formula  space group  case  theory  remark  result
LuCo2Ni  P4/mmm  -  PBEsol+DMFT  -  calculated energy band gap 0.0 eV
CF2OS  P21/c  -2.25% biaxial strain in the (010) plane  r2SCAN+D3(BJ)  doubtful  reciprocal of the direction-averaged inverse hole effective mass 3.299 m₀
C24H15F6O8BiS8  P-1  -  revM06  -  calculated energy band gap 2.1 eV
Sr2RuCuZn6  C2/m  +2% (001) biaxial strain  BEEF-vdW  -  DOS near E_F (about ±0.2 eV) 0.436 states/eV per atom; strain-induced change in total energy 2.556 meV/atom; mean biaxial stress (tension positive) 0.844 GPa
CoNi3  P4/nmm  -  EAM (force field)  without LO-TO splitting  maximum zone-center phonon frequency (no LO-TO splitting) 318 cm^-1
CsNaCd2Sb2  P-3m1  -  r²SCAN  -  average volume per atom 33 Å³ per atom
Rh5Co  P-3m1  -0.5% (0001) biaxial strain  GGA-PBEsol  -  magnetic moment per atom 0.3 μ_B/atom
Ti4IrNi3  R-3m  -  LDA  -  calculated energy band gap 0.0 eV
Ti3Ir2PdGaAl2  Amm2  -  LAK  -  DOS near E_F (about ±0.2 eV) 0.231 states/eV per atom
SrPd4O8  R-3m  -1.5% biaxial strain in the (0001) plane  AM05  -  average volume per atom 15 Å³ per atom
Ba2Pd6GaAs  R-3m  under uniaxial strain of -1.5% in the [0001] direction  LDA  doubtful: the average over energy may be far from the value at the Fermi level itself, and can even change the other way  DOS near E_F (about ±0.2 eV) 0.317 states/eV per atom
Sc6P4SeS  C2  -  PET-MAD-S 1.6 (machine-learned potential)  -  average volume per atom 19 Å³ per atom